With DFT-r2SCAN, we obtain for Co3 Fe1 Pt1 (P21/m) a shortest center-to-vertex distance in the Co coordination polyhedron of 2.440 angstrom and a maximum first-shell Co–neighbour separation r_max of 2.862 angstrom.
With DFT-r2SCAN, we obtain for Co2 Ni1 Si3 Ti3 (Cm) a shortest center-to-vertex distance in the Co coordination polyhedron of 2.315 angstrom and a maximum first-shell Co–neighbour separation r_max of 2.584 angstrom.
With r²SCAN+rVV10, we obtain for Co1 Mn2 O4 S2 (Cm) a shortest center-to-vertex distance in the Co coordination polyhedron of 1.890 angstrom and a maximum first-shell Co–neighbour separation r_max of 1.902 angstrom.